DFT-HSE06 run on AlGaAs2 (100) [zincblende (110)] grown on AlP (110) (remark: not checked against measurements) finished: valence band discontinuity ΔE_v (positive if higher in AlGaAs2) = 0.88 eV, conduction band discontinuity ΔE_c (positive if higher in AlGaAs2) = 0.39 eV
r2SCAN+rVV10 with HSE06 band edges run on Li2Te (111) grown on MnPS3 (001) finished: valence band discontinuity ΔE_v (positive if higher in Li2Te) = 2.24 eV, conduction band discontinuity ΔE_c (positive if higher in Li2Te) = 2.17 eV